Calculated properties

Q: What does RPBE//r2SCAN+rVV10 give for the etch step (*N)2(*NH)SiF + HF(g) + HF(g) → (*N)(*NH)SiF2 + *NH + HF(g) (HF breaking the Si-N back bond (to *N), with a second HF as the proton's relay) on β-Si3N4(0001) with a mixed termination of 6.0 OH nm⁻² and 6.0 NH nm⁻² (simulation cell of 1.50 nm²) (remark: not checked against measurements; the surface is metastable, as it has a lower form)?
A: The E_coads (both molecules before reaction, negative when bound) is -0.51 eV.

Q: What does HSE06-D3(BJ)//r2SCAN+rVV10 give for the etch step (*O)3Si(OH) + HCl(g) + H2O(g) → (*O)3SiCl + H2O(g) + H2O(g) (HCl replacing OH, with H2O as the proton's relay) on hydroxylated α-cristobalite SiO2(101) with 4.9 single silanols per nm² (surface area of 1.63 nm² per cell) (remark: not checked against measurements; a proton is already shared or passed in the adsorbed state)?
A: The E_coads of both molecules before reaction (negative if bound) is -1.35 eV.